free-standing (100) slab of tetragonal (P42/nmc) HfO2 with 8 cation layers, indexed on a 3.6 × 3.6 × 5.2 Å cell, with 5 H2O taken up on each face per 37 Å² cell / r2SCAN+rVV10 (remark: not checked against measurements; it may have no barrier to the lower form; only metastable) / interlayer relaxation between cation layers 1 and 2 relative to the bulk (numbered from the surface, averaged over both faces) -10.5 % / interlayer relaxation between cation layers 2 and 3 relative to the bulk (numbered from the surface, averaged over both faces) 7.0 % / interlayer relaxation between cation layers 3 and 4 relative to the bulk (numbered from the surface, averaged over both faces) -1.7 % / interlayer relaxation between cation layers 4 and 5 relative to the bulk (numbered from the surface, averaged over both faces) 1.3 %
polar o-phase (Pca21) Hf0.5Zr0.5O2 (111) film with 5 layers of metal ions and vacuum on both sides, polar axis c, Hf and Zr in alternate planes, at -1.5% biaxial strain, bare / r2SCAN+rVV10 (remark: this method missed its lab check) / percentage change from bulk in the separation of cation layers 1 and 2 (labelled from the positively polarised face) 0.5 % / percentage change from bulk in the separation of cation layers 2 and 3 (labelled from the positively polarised face) 0.7 % / percentage change from bulk in the separation of cation layers 3 and 4 (labelled from the positively polarised face) 0.7 % / percentage change from bulk in the separation of cation layers 4 and 5 (labelled from the positively polarised face) 0.4 %
polar o-phase (Pca21) ZrO2 (101) film with 8 layers of metal ions and vacuum on both sides, polar axis c, with 3 × (O added as a peroxide) on each face per 37 Å² cell / r2SCAN+rVV10 (remark: not checked against measurements) / percentage change from bulk in the separation of cation layers 1 and 2 (labelled from the positively polarised face) -8.1 % / percentage change from bulk in the separation of cation layers 2 and 3 (labelled from the positively polarised face) 12.5 % / percentage change from bulk in the separation of cation layers 3 and 4 (labelled from the positively polarised face) 4.0 % / percentage change from bulk in the separation of cation layers 4 and 5 (labelled from the positively polarised face) -1.8 % / percentage change from bulk in the separation of cation layers 5 and 6 (labelled from the positively polarised face) 5.5 % / percentage change from bulk in the separation of cation layers 6 and 7 (labelled from the positively polarised face) -0.7 %